Calculated properties

CsSrBi [P4/nmm], at 1 GPa; LDA; computed band gap: 0.96 eV
C14H18Br2N2Pd [P-1], pressure: 2 GPa; HSE06+D3(BJ); computed band gap: 3.73 eV
PdS2O5 [C2/c], +2.4% biaxial strain parallel to (010); PBEsol+DMFT; computed band gap: 0.94 eV
Cs3Tl2GaO6 [C2/m], +0.75% biaxial strain parallel to (010); HLE16; computed band gap: 1.83 eV
C5H3ClN2O2 [P1], pressure: 8 GPa; CAM-B3LYP; computed band gap: 6.09 eV
BaCuTe2 [P4/nmm], +0.5% biaxial strain parallel to (001); PBEsol; computed band gap: 0.00 eV
Mg6SnO8 [Fm-3m]; MS0; computed band gap: 4.51 eV
TiMoNbO6 [P-31c]; PBEsol+DMFT (remark: not the ground state); computed band gap: 1.63 eV
ζ-Mn2N; r2SCAN; computed band gap: 0.00 eV
Ta4V2FeCo [P4/mmm]; r2SCAN; computed band gap: 0.00 eV
β-O [R-3m], +2% biaxial strain in the (0001) plane; TM; computed band gap: 1.81 eV
HgCl2 [Pnma], +3% biaxial strain in the (100) plane; HSE06+D3; computed band gap: 4.46 eV; vs observed: unstrained HgCl2 (Pnma): band gap 4.4 eV
SnF2 [P4/nmm], on the lattice of PbF2; GLLB-SC; computed band gap: 5.29 eV
C3H6N8 [P-1]; LDA; computed band gap: 4.00 eV
Ca2SnO4 [Pbam], +3% biaxial strain parallel to (001); HSE06; computed band gap: 4.40 eV; vs observed: unstrained Ca2SnO4 (Pbam): band gap 5.05 eV
YHfNO2 [I212121]; DSH; computed band gap: 4.13 eV